Calculated properties

According to r2SCAN, rhombohedral ordered Si0.4Ge0.6 in R-3m (remark: without LO-TO splitting) has a highest-frequency Γ mode without LO–TO splitting of 493 1/cm. According to SevenNet-l3i5 (machine-learned potential), trigonal WTiSi3C5 in P3m1 (ε_[11-20] = -1.6%, uniaxial) (remark: without LO-TO splitting) has a highest-frequency Γ mode without LO–TO splitting of 821 1/cm. At the Stillinger-Weber (force field) level, rhombohedral Cd2HgZn2S5 in R3m (remark: without LO-TO splitting) shows a highest-frequency Γ mode without LO–TO splitting of 446 1/cm. According to PET-OMat-S (machine-learned potential), rhombohedral Ga7P5Sb2 in R3m (remark: without LO-TO splitting) has a highest-frequency Γ mode without LO–TO splitting of 353 1/cm.